Computed values

With HSE06, we obtain for Y₂O₄ (space group C2/m) a calculated band gap of 5.75 eV.

With r²SCAN, we obtain for Ni₂PrSi₂(112) surface (space group I4/mmm) (NM calculation) a work function of 3.99 eV.

Calculations on ZrHf₂N (space group P6₃/mmc) with HSE06 yield a calculated band gap of 0.00 eV.

With r²SCAN, we obtain for a neutral missing oxygen atom in AlKSi₃O₈ (space group P1̄) (O-rich) a formation energy of 5.67 eV.

Calculations on Cu2GaAlTe4 (space group I-4) with r²SCAN+rVV10 yield a Debye-averaged speed of sound of 2.45 km/s, a maximum speed of sound in any direction of 4.37 km/s, a minimum sound velocity over all directions of 1.76 km/s, a polycrystalline acoustic impedance of 23.2 MRayl and a Cahill's glass limit of the phonon thermal conductivity at room temperature of 0.50 W/(m K).

With BEEF-vdW, we obtain for interstitial F in ScHf5 (space group P-62m) a binding energy Eb of one inserted F atom of 3.62 eV, a volume change on inserting one F atom of 7.3 Å³ and a change in total magnetic moment of the cell on adding one F atom of 0.00 μ_B.

Calculations on MgZn3Te4 (space group P-43m) with r²SCAN+rVV10 yield a total magnetic moment per atom of 0.00 Bohr magnetons per atom.

Calculations on Al₅AgS₈ (space group F4̄3m) with r²SCAN yield a shear modulus G of 36 GPa and a Young's modulus E of 97 GPa.

Calculations on the (111) surface of Fe7InN2 (space group Fm-3m) with r²SCAN yield a surface energy γ of 1.42 J/m².

With r²SCAN+rVV10, we obtain for SnPtSe (space group P2₁3) a volume per atom of 20.8 Å³ per atom.

Calculations on GaBe₂CuTe₄ (space group I4̄2m) with derived from HSE06, and from the study of doping limits (r²SCAN+rVV10, against HSE06's band edges) yield a Fermi energy range ΔEF between the two doping limits of 0.89 eV.

Calculations on Hf2(CN2)N2 (space group P-3m1) with r²SCAN yield a hydrogenic donor binding energy of 60.2 meV, an orbit radius of a donor electron in the hydrogenic model of 6.8 Å and an ε_static (point-charge screening) of 17.3.

With r²SCAN, against HSE06's band edges, we obtain for Ag on Mg's site in Sm2MgPdO6 (space group P21/c) (remark: 4f levels left out) a donor CTL below the CB minimum of 1.96 eV, a defect acceptor level above the valence band edge of 1.91 eV and a min(ET − EV, EC − ET) for the deepest defect level of 1.52 eV.

Calculations on InBiTe (space group P2₁/m) with r²SCAN yield a total magnetic moment per atom of 0.00 Bohr magnetons per atom.

Calculations on CoAl2 (space group Fd-3m) with revTPSS yield a volume per atom of 13.0 Å³ per atom.

Calculations on V₃Sr₄O₁₀ (space group I4/mmm) with r²SCAN yield an elongation ratio of the Wulff shape of 1, an ECS flatness of 1.47, a relative area of the most exposed facet family in the Wulff construction of 42 %, a weighted surface energy of the Wulff shape of 0.987 J/m², a formation energy of a 5 nm nanoparticle of -2.941 eV per atom and a sphericity of the Wulff shape of 0.86.

Calculations on HgCuAgSiS₄ (space group I4̄) with DD-r²SCANH with spin-orbit coupling yield a calculated band gap of 1.42 eV.

With HSE06, we obtain for Al₂₀LuGd₁₁O₄₈ (space group F222) a calculated band gap of 6.00 eV.

Calculations on CaH (space group R3̄m) with rev-vdW-DF2 yield a calculated band gap of 0.00 eV.

With r²SCAN, for its lowest face, we obtain for HoPdGa4 (space group Cmcm) a surface formation energy per unit area of 0.97 J/m² and an electron work function of 4.26 eV.

Calculations on NiCo₂V (space group P4/mmm) with r²SCAN yield a volumetric mass density of 8.68 g/cm3, a formation energy with respect to competing phases of 21 meV/atom, a cohesive energy of 4.80 eV per atom and an electronic DOS g(EF) of 0.37 per eV per atom.

Calculations on Na₆Zn₄O₈ (space group P1̄) with r²SCAN+rVV10 yield a ΔEf of -1.46 eV per atom.

Calculations on LaCo2GeN (space group Cmcm) with r²SCAN yield a largest site-resolved magnetic moment of 1.32 μ_B, a spontaneous magnetization of 0.00 T, a magnitude of the spin polarisation of the Fermi-level density of states of 0.00 % and a magnetic energy difference ΔE = E_other − EFM (lowest-energy other order) of -21 meV per magnetic atom.

Calculations on Sc₂Cu₂Sr₃O₅S₂ (space group I4/mmm) with r²SCAN yield a volumetric mass density of 4.83 g/cm3, a formation energy with respect to competing phases of 46 meV/atom and a cohesive energy of 5.61 eV per atom.

Calculations on V₆LiSe₈ (space group P1) with r²SCAN+rVV10 yield a ΔEf of -0.94 eV per atom.

Calculations on Ba₂CaB₂O₆ (space group C2/m) with r²SCAN+rVV10 yield a separation between the STH level and the top of the valence band of 1.87 eV and a self-trapping energy of the hole polaron of 0.638 eV.

With HSE06+D3, we obtain for TlAsSe₃ (space group P2₁) a calculated band gap of 1.61 eV.

Calculations on In₅CsS₈ (space group C2/m) with HSE06 yield a calculated direct gap Eg^dir of 2.46 eV and a calculated Eg^SOC of 2.37 eV.

With the study of adsorption in HSE06 (starting from r²SCAN's structures), we obtain for Ga₂Zr₄S(311̄) surface (space group C2/m) a H adsorption energy (HSE06) of -1.35 eV.

Calculations on Cs₁₆TeF₁₅ (space group Fm3̄m) with r²SCAN yield a largest site-resolved magnetic moment of 0.68 μ_B, a spontaneous magnetization of 0.00 T and a magnetic energy difference ΔE = E_other − EFM (lowest-energy other order) of -164 meV per magnetic atom.

Calculations on Ni₂LiNaI₂O₁₂ (space group P2) with r²SCAN+U+rVV10 yield a mh* along the lightest direction of 2.87 m_0, a largest principal effective mass of holes of 5.47 m_0, a depth of the highest opposite-spin valence state below the valence band maximum of 0.00 eV and a splitting between the top two valence bands at the VBM of 0.15 eV.

With r²SCAN, we obtain for Fe₄Hf₄Ge₇(100) surface (space group I4/mmm) (remark: on the Ge side of (100), nearest to Hf) a dissociation barrier of adsorbed H₂O (r2SCAN) of 0.27 eV and a DFT-r2SCAN transition-state energy for bond cleavage in H₂O of -0.919 eV.